Computed values

r²SCAN+rVV10 run on Se₂S (C2) finished: bulk modulus = 19 GPa
DFT (r2SCAN) run on CoGaSn intermetallic (F-43m) finished: bulk modulus = 121 GPa
r²SCAN+U run on FeGeO₃(OH) (Pm) finished: bulk modulus = 178 GPa
r²SCAN+U run on titanium oxide Ti₁₆O₃₁ (Cm) finished: bulk modulus = 190 GPa
DFT (r2SCAN) run on titanium palladium antimonide Ti₄Pd₅Sb₅ (I-4) finished: bulk modulus = 118 GPa
DFT (r2SCAN) run on Mg₆GeAsN₂ (Fm-3m) finished: bulk modulus = 91 GPa
DFT (PBEsol) run on Fr₂SiO₃ (C2/m) finished: bulk modulus = 28 GPa
r²SCAN+rVV10 run on rubidium holmium oxide Rb₅HoO₄ (Pmmn) finished: bulk modulus = 35 GPa
r²SCAN+rVV10 run on Na2PO3 (C2/m) finished: bulk modulus = 49 GPa
DFT (r2SCAN) run on copper magnesium telluride Cu₂MgTe₂ (P-3m1) finished: bulk modulus = 61 GPa
DFT (r2SCAN) run on titanium tin oxide TiSn₇O₁₆ (Immm) finished: bulk modulus = 210 GPa
r²SCAN+rVV10 run on Hf4SbN4Br2 (R-3m) finished: bulk modulus = 79 GPa
DFT (r2SCAN) run on calcium zirconium nitride CaZrN₂ (R-3m) finished: bulk modulus = 175 GPa
DFT (r2SCAN) run on copper nickel gallium sulfide Cu₅NiGa₂S₈ (I-4m2) finished: bulk modulus = 86 GPa
DFT (r2SCAN) run on Li₂CuVSe₂S₂ (P2) finished: bulk modulus = 17 GPa
r²SCAN+U run on Li3Ni3TaO7 (R3) finished: bulk modulus = 144 GPa
r²SCAN+U run on manganese iron chromium oxide MnFe₂CrO₆ (P1) finished: bulk modulus = 209 GPa
DFT (r2SCAN) run on GeSi₅ (Pbam) finished: bulk modulus = 88 GPa
r²SCAN+rVV10 run on Li₂Ca₅Si₄S₈ (P-3m1) finished: bulk modulus = 62 GPa
DFT (r2SCAN) run on Co₂CdIn₅ intermetallic (Cccm) finished: bulk modulus = 62 GPa
DFT (r2SCAN) run on Ag₂Sn₂Si₃As₆ (I-42m) finished: bulk modulus = 53 GPa
r²SCAN+U run on platinum vanadium oxide Pt₂VO₆ (C2/m) finished: bulk modulus = 195 GPa
r²SCAN+rVV10 run on magnesium cadmium arsenide MgCd₂As₂ (P4₂/nmc) finished: bulk modulus = 57 GPa
DFT (r2SCAN) run on VW6O12 (R3) finished: bulk modulus = 130 GPa